GaB<sub>2</sub>NAs<sub>2</sub> in P3m1 by HSEsol → calculated energy gap 0.8 eV
Mg<sub>3</sub>CdO<sub>4</sub> in Imm2 by rMS-RPBEl (remark: doubtful: it includes the strain energy of another functional's geometry) → ΔE<sub>f</sub> -2.1 eV per atom
HfPb<sub>2</sub>GeO<sub>8</sub> in Cmm2 by LDA → effective mass of electrons 0.20 m_e
SrIrGe<sub>2</sub> in R-3m by PBEsol → unit-cell parameter a 4.172 Å, lattice constant c 16.43 Å, mass density 8.548 g/cm^3, ⟨d<sub>NN</sub>⟩ 2.675 Å
CdAsP in C2 by PBEsol → isotropic shear modulus μ (Hill approximation) 24.11 GPa, E<sub>VRH</sub> 62.03 GPa, ν (Hill average) 0.287, longitudinal acoustic velocity (polycrystalline average) 3.918 km/s, S-wave velocity of the polycrystalline material 2.143 km/s
Mn<sub>3</sub>Rh in Pm-3m, +2.25% biaxial strain in the (001) plane by PBEsol (remark: doubtful) → net magnetization 0.4 Bohr magnetons per atom
SrCl<sub>4</sub> in P-1 by r2SCAN+D3(BJ)-ATM → ΔE<sub>f</sub> -1.8 eV per atom
VPd<sub>7</sub> in Fm-3m by PBEsol → wavenumber of the lowest-lying optical phonon at the Brillouin zone centre (negative if imaginary) 45.32 cm-1
InAlN2 in P3m1, +1% uniaxial strain along [0001] by vdW-DF-cx → effective mass of electrons 0.15 m_e
GeSi<sub>4</sub>C in Cm by LDA (remark: without LO-TO splitting) → top zone-centre optical mode 736 cm-1
MgLa<sub>2</sub>HfO<sub>6</sub> in R-3 by HSE06 → wavenumber of the lowest-lying optical phonon at the Brillouin zone centre (negative if imaginary) -48.65 cm-1
LaAuGa<sub>2</sub> in R-3m, -3% biaxial strain in the (0001) plane by AM05 → density of states within about 0.2 eV of the Fermi energy 0.510 states/eV per atom, mean Fermi speed 5.383 10⁵ m/s, strain energy per atom 22.20 meV per atom, average in-plane stress (tensile positive) -5.656 GPa
In<sub>4</sub>NPSbAs in I-4 by PBEsol (remark: without LO-TO splitting) → top zone-centre optical mode 477 cm-1
In<sub>2</sub>N in P6<sub>3</sub>mc by HSE12 → V/N 17 Å3/atom
Lu6P3TeSe2 in C2/m by PET-MAD-S 1.6 (machine-learned potential) → isotropic shear modulus μ (Hill approximation) 50.31 GPa, E<sub>VRH</sub> 126.4 GPa, ν (Hill average) 0.256, longitudinal acoustic velocity (polycrystalline average) 4.161 km/s, S-wave velocity of the polycrystalline material 2.383 km/s, Debye temperature from elastic wave velocities 280.0 K
La<sub>3</sub>In<sub>2</sub>Ga in P-3m1, +1.5% uniaxial strain along [11-20] by PBEsol → density of states within about 0.2 eV of the Fermi energy 0.633 states/eV per atom, strain energy per atom 1.173 meV per atom, uniaxial stress (tension positive) 0.853 GPa
Cd<sub>4</sub>Se<sub>2</sub>STe in Pm by HISS → calculated minimum direct band gap 1.527 eV
Sn<sub>3</sub>Si<sub>7</sub> in Imm2 by LDA → density of states within about 0.2 eV of the Fermi energy 0.106 states/eV per atom
Be<sub>2</sub>SSe in I-42d by PBEsol → V/N 16 Å3/atom
ZnNiH<sub>3</sub> in Pm-3m by r²SCAN → ΔE<sub>f</sub> 0.2 eV per atom
CuAl<sub>4</sub>GaO<sub>8</sub> in R3m by HSE06 → calculated energy gap 2.3 eV
Mo<sub>2</sub>Ti<sub>3</sub>Mn in R-3m by SevenNet-l3i5 (machine-learned potential) → compression modulus 149 GPa
Ca<sub>4</sub>H<sub>6</sub>BrCl in C2/m by r²SCAN → unit-cell parameter a 15.01 Å, b-axis lattice constant 3.864 Å, lattice constant c 6.708 Å, mass density 2.687 g/cm^3, ⟨d<sub>NN</sub>⟩ 2.405 Å, interaxial angle β in the conventional cell 116.5 degrees
LaRuCoB<sub>2</sub> in I-4m2 by PBEsol → density of states within about 0.4 eV of the Fermi energy 0.482 states/eV per atom
RbZnSbI6 in P312 by LDA → effective mass of electrons 1.18 m_e
Ta<sub>3</sub>TiMo<sub>2</sub> in P4/mmm by r²SCAN → phonon-limited basal-plane resistivity at 300 K 22.16 μΩ-cm, e-ph resistivity at 300 K (I ∥ c) 53.78 μΩ-cm, electron-phonon coupling constant λ 0.919, electron mean free path at 300 K 3.430 nm
TiPtAuZn in I-4m2 by mBEEF (remark: doubtful: it includes the strain energy of another functional's geometry) → ΔE<sub>f</sub> -0.6 eV per atom
CsCl-type TiCo, +1% biaxial strain in the (110) plane by r2SCAN+SOC → net magnetization 0.4 Bohr magnetons per atom
SrAg<sub>2</sub>SiS<sub>4</sub> in I222 by PET-OMat-S (machine-learned potential) → compression modulus 43 GPa
AgAuNi<sub>10</sub> in C2/m by r²SCAN (remark: doubtful) → isotropic shear modulus μ (Hill approximation) 77.34 GPa, E<sub>VRH</sub> 203.5 GPa, largest normal-mode wavenumber at the simulation cell's Brillouin-zone center 278.3 cm-1, excess enthalpy over a mechanical mixture of Cmmm AuNi<sub>5</sub> and Cmmm AgNi<sub>5</sub> -5.259 meV per atom, ν (Hill average) 0.316, longitudinal acoustic velocity (polycrystalline average) 5.221 km/s
Mg<sub>2</sub>ZrCu in P4/mmm by EAM (force field) → stiffness matrix element C44 56.78 GPa, ν (Hill average) 0.354, longitudinal acoustic velocity (polycrystalline average) 5.635 km/s, S-wave velocity of the polycrystalline material 2.680 km/s, Debye temperature from elastic wave velocities 335.2 K
SrAg<sub>4</sub>Sb<sub>2</sub> in R-3m, +3% uniaxial strain along [11-20] by PET-OMat-S (machine-learned potential) → wavenumber of the lowest-lying optical phonon at the Brillouin zone centre (negative if imaginary) 34.17 cm-1